Formula	Case	Functional	Remark	Result
low-cristobalite SiO2 (101) facet terminated by single silanols at 4.9/nm²	O atom (in C8H24N4O3Ta; bonded to H and O) of the adsorbed product of the step O-Ta(NMe2)4* + O3 → O-Ta(NMe2)3(NMeCH2-OOOH)* (earlier: Ta(NMe2)5 binds at O-H and loses NMe2 as HNMe2), adsorbed at an areal density of 0.61/nm²	r²SCAN ΔSCF on r²SCAN+rVV10 geometries	not checked against measurements; the product may have lower forms	O 1s XPS shift, initial-state part (ref. O bonded to O in O3 gas) -0.77 eV
hexagonal La2O3 with a bare (0001) surface	surface O atom (bonded to 3 La, and to B of the adsorbate; 0.1 Å above the adsorbate-free surface's top heavy atom) beside reacted B2H6 (rearranged), adsorbed at an areal density of 0.83/nm²	r²SCAN ΔSCF on r²SCAN+rVV10 geometries	its lab check passed, but had no case like this; the substrate's O line converged slowly; other products may be lower	O 1s core-level shift excluding final-state screening, relative to the same line of the substrate 0.93 eV